DFT results

Y2PtSi2 (No. 12)
functional: DFT-r2SCAN
unscreened plasma frequency: 2.90 eV
Fermi velocity vF (rms): 3.63 ×10⁵ m/s
ρ0 × λ: 24.0 ×10⁻¹⁶ Ω m²
smallest intraband plasma frequency: 2.58 eV
max. plasma freq.: 3.15 eV
figure of merit ρλ along the optimal transport axis: 21.7 ×10⁻¹⁶ Ω m²

BaAgTe2Se4 (No. 121)
functional: r²SCAN+rVV10
Ag 4d contribution to N(EF) in states per eV per Ag atom: 0.10
Ba 5d contribution to N(EF) in states per eV per Ba atom: 0.047
Te 5s contribution to N(EF) in states per eV per Te atom: 0.055
Te 5p contribution to N(EF) in states per eV per Te atom: 0.71
Se 4p contribution to N(EF) in states per eV per Se atom: 0.36

TlFe2AuCl8 (P-1)
functional: r²SCAN+U+rVV10
mean atoms-in-molecules (AIM) charge on Tl: 0.81 e
mean atoms-in-molecules (AIM) charge on Fe: 1.60 e
mean atoms-in-molecules (AIM) charge on Au: 0.44 e
mean atoms-in-molecules (AIM) charge on Cl: -0.56 e

Ba3InGa2O8 (No. 12)
functional: DFT-r2SCAN
cell volume per atom: 15.8 Å3/atom

Ba2Ag5Zn5 (No. 38)
functional: DFT-r2SCAN
nearest-neighbour Ag–Zn distance: 2.65 Å
nearest-neighbour Zn–Zn distance: 2.65 Å
nearest-neighbour Ba–Ag distance: 3.40 Å

ScTiGe (No. 129)
functional: DFT-r2SCAN
compression modulus: 104 GPa

Zr2Rh3Zn (P-3m1)
functional: DFT-r2SCAN
absorptive part ε2 of the interband dielectric function averaged from 800 to 2500 nm: 29

AsTe3 (No. 65)
functional: r²SCAN+rVV10
compression modulus: 63 GPa

La3Ir2Ga3 (Cmcm)
functional: DFT-r2SCAN
cell volume per atom: 23.0 Å3/atom

La2Ni5Cu5 (No. 47)
functional: DFT-r2SCAN
elastic tensor component C44: 47.3 GPa
elastic tensor component C55: 64.5 GPa
elastic tensor component C66: 53.2 GPa

Na2EuP4O12 (P4/nbm)
functional: DFT-r2SCAN
distance to the convex hull: 8 meV atom⁻¹
E_coh per atom: 5.29 eV atom⁻¹
theoretical density: 3.53 g cm⁻³

Ca2Ni3Zn (P63/mmc)
functional: DFT-r2SCAN
elastic tensor component C11: 136 GPa
elastic tensor component C12: 59.3 GPa
elastic tensor component C13: 59.1 GPa
elastic tensor component C33: 147 GPa
elastic tensor component C44: 26.3 GPa

CaLaInSn (Pmmm)
functional: DFT-r2SCAN
Sn 5p contribution to N(EF) in states per eV per Sn atom: 0.27

Y2NiAu3 (No. 25)
functional: DFT-r2SCAN
D(EF): 0.64 per eV per atom

HfTi3C2As2 (P3m1)
functional: DFT-r2SCAN
interband contribution to ε2 at 0.5 eV: 40
interband contribution to ε2 at 0.75 eV: 18
interband contribution to ε2 at 1 eV: 15
interband contribution to ε2 at 1.25 eV: 17
interband contribution to ε2 at 1.5 eV: 18
interband contribution to ε2 at 2 eV: 16

Zr2IrPdCu2Al2 (No. 115)
functional: DFT-r2SCAN
ε1 at 633 nm: 5.9
ε″(633 nm): 12

Zr8O2N (P-3m1)
functional: DFT-r2SCAN
colour parameter L*: 79
redness (a*): -3
yellowness (b*): 3
C* (CIELAB color): 4

K2RaNb2O7 (No. 139)
functional: DFT-HSE06
calculated minimum vertical gap between the valence and conduction bands: 3.00 eV
calculated electronic band gap Eg with SOC included: 2.51 eV
calculated spin-orbit-corrected direct band-gap energy: 2.78 eV

Pd4Cu3As2 (No. 164)
functional: DFT-r2SCAN
colour parameter L*: 76
redness (a*): -2
yellowness (b*): 3
C* (CIELAB color): 4

beta-KFeSiO4
functional: r²SCAN+U
nearest-neighbour Si–O distance: 1.62 Å
nearest-neighbour Fe–O distance: 1.85 Å
nearest-neighbour K–O distance: 2.94 Å

MnRh5Se8 (No. 216)
functional: DFT-r2SCAN
rigidity modulus: 34.3 GPa
Young's modulus of elasticity: 91.8 GPa
Poisson's coefficient ν: 0.34
theoretical density: 7.04 g cm⁻³
bulk modulus: 93.5 GPa
universal anisotropic index: 0.01

CsKTlSb (No. 38)
functional: r²SCAN+rVV10
effective electron mass in the a direction: 0.53 m_e
electron effective mass along b: 0.68 m_e
electron m* (∥ c): 0.91 m_e

CaVSbO6 (P-31c)
functional: DFT-r2SCAN
cell volume per atom: 12.6 Å3/atom

BaLaAg10 (No. 47)
functional: DFT-r2SCAN
average Bader volume per Ba atom: 27.2 Å³
average Bader volume per La atom: 24.5 Å³
average Bader volume per Ag atom: 21.2 Å³

Cs2MgGeBr6 (No. 225)
functional: r²SCAN+rVV10
average electron effective mass: 0.34 m_e

alpha-CdUO4
functional: r²SCAN shifted to the HSE06 gap
energy at which direct absorption first reaches 1 per micrometre: 3.78 eV
calculated blueshift of the absorption onset from the bandgap: 0.25 eV
energy at which direct absorption first reaches 10 per micrometre: 3.79 eV
direct absorption coefficient at 589 nm: 0.00 per μm
ideal solar cell efficiency for a 0.5 μm thick absorber with direct absorption only: 0.3 %

Sr2CaMg3 (No. 123)
functional: DFT-r2SCAN
interband contribution to ε2 at 3 eV: 4.6
interband contribution to ε2 at 5 eV: 1.6

Zn2PaNpO8 (C2/m)
functional: r²SCAN shifted to the HSE06 gap
n(0): 2.22
optical permittivity ε_opt: 4.93
index of refraction at 589 nm: 2.33
Δn (long-wavelength limit): 0.254
birefringence value (Δn) at λ = 589 nm: 0.313
energy at which direct absorption first reaches 1 per micrometre: 2.61 eV

RbRuF6 (No. 166)
functional: DFT-r2SCAN
size of the Ru NMR quadrupolar coupling CQ: 6.85 MHz
highest NQR transition frequency for Ru: 2.05 MHz
principal EFG component Vzz at the F site: 13.8 ×10²¹ V/m²
EFG asymmetry (F): 0.08

RbPuBrCl3 (No. 12)
functional: DFT-HSE06
calculated energy gap: 3.30 eV

TiNi3Al2 (No. 123)
functional: DFT-r2SCAN
interband contribution to ε2 at 0.5 eV: 54
interband contribution to ε2 at 0.75 eV: 43
interband contribution to ε2 at 1 eV: 23
interband contribution to ε2 at 1.25 eV: 13
interband contribution to ε2 at 1.5 eV: 10
interband contribution to ε2 at 2 eV: 9.5

SrPd2GeSi (No. 107)
functional: DFT-r2SCAN
average Bader volume per Sr atom: 17.7 Å³
average Bader volume per Pd atom: 20.5 Å³
average Bader volume per Ge atom: 19.9 Å³
average Bader volume per Si atom: 17.1 Å³